First-principles data

HSE06 run on hexagonal CdTe (space group P6₄22), indium substitutional on cadmium (In_Cd) finished: (0/1+) charge transition level above the VBM = 0.92 eV, donor ionization energy (0/1+) = 0.00 eV; vs measured: CdTe (F-43m): defect level below the conduction band 14.08 meV (for In, donor, Cd site, photoluminescence), defect level below the conduction band 14 meV (for In, shallow donor)